Simulation summary

r²SCAN run on ScNaP2S6 in Fdd2, No. 43, substitutional Hf on the Sc site, sublattice concentration 1/4 finished: total spin moment ms of the cell = 1 μ_B, largest local magnetic moment (spin contribution) = 0.365 μ_B
PBEsol+U run on spinel nickel orthogermanate, substitutional Au on the Ni site, sublattice concentration 1/8 (remark: doubtful: the moment doesn't fit the electron count, so bands are partly filled on this k-mesh) finished: total spin moment ms of the cell = 14.37 μ_B, largest local magnetic moment (spin contribution) = 1.738 μ_B